wurtzite ZnTe [P63mc], +2.4% shear strain between [11-20] and [0001] / DFT-r2SCAN / avg. NN distance r_NN 2.640 angstrom / minimum first-shell distance around Zn 2.640 angstrom / longest Zn bond length in the first coordination shell 2.653 angstrom
Mg2GaPN4 [Pmn21], +1.6% biaxial strain in the (001) plane, other dimensions held / DFT-r2SCAN / avg. NN distance r_NN 1.792 angstrom / minimum first-shell distance around N 1.648 angstrom / longest N bond length in the first coordination shell 1.692 angstrom
trigonal Ta2Ti3C2N3 [P3m1], in the Ta2Mo3C2N3 lattice / DFT-r2SCAN / avg. NN distance r_NN 2.191 angstrom / average nearest-neighbor distance at the 6-coordinate Ti site 2.193 angstrom
α-MoTe2, sheared by +3.6% between the [11-20] and [0001] axes / r2SCAN+rVV10 / avg. NN distance r_NN 2.717 angstrom / minimum first-shell distance around Mo 2.717 angstrom / longest Mo bond length in the first coordination shell 2.723 angstrom
FrK2F3 [P-3m1], +2.4% uniaxial strain along [0001], other dimensions held / DFT-r2SCAN / avg. NN distance r_NN 2.782 angstrom / minimum first-shell distance around F 2.732 angstrom / longest F bond length in the first coordination shell 3.030 angstrom
triclinic TiAgF6 [P-1], under biaxial strain of +1.5% in the (001) plane, other dimensions fixed / DFT-r2SCAN / avg. NN distance r_NN 1.900 angstrom / minimum first-shell distance around Ti 1.829 angstrom / longest Ti bond length in the first coordination shell 1.902 angstrom
tetragonal BaPdSnSi2 [I4mm], sheared by +4.5% between the [001] and [110] axes / DFT-r2SCAN / avg. NN distance r_NN 2.716 angstrom / minimum first-shell distance around Sn 2.752 angstrom / longest Sn bond length in the first coordination shell 2.827 angstrom
hexagonal Nb4B2SnSb [P-6m2], in the Nb4B2SnAs lattice / DFT-r2SCAN / avg. NN distance r_NN 2.398 angstrom / average nearest-neighbor distance at the 6-coordinate Sb site 2.791 angstrom
cubic SrSc2O4 [Fd-3m], in the CaSc2O4 lattice / DFT-r2SCAN / avg. NN distance r_NN 2.128 angstrom / average nearest-neighbor distance at the 4-coordinate Sr site 2.270 angstrom
orthorhombic W2TiMoSe8 [Pmm2], sheared by +1.5% between the [010] and [100] axes / r2SCAN+rVV10 / avg. NN distance r_NN 2.529 angstrom / minimum first-shell distance around Ti 2.518 angstrom / longest Ti bond length in the first coordination shell 2.609 angstrom
tetragonal CuSiP2 [I-42d], in the CuGeP2 lattice / DFT-r2SCAN / avg. NN distance r_NN 2.294 angstrom / average nearest-neighbor distance at the 4-coordinate Si site 2.294 angstrom
orthorhombic InGaO3 [Cmc21], [100] axis strained by +1.5%, remaining dimensions unchanged / r2SCAN+D3(BJ) / avg. NN distance r_NN 1.914 angstrom / minimum first-shell distance around Ga 1.809 angstrom / longest Ga bond length in the first coordination shell 1.961 angstrom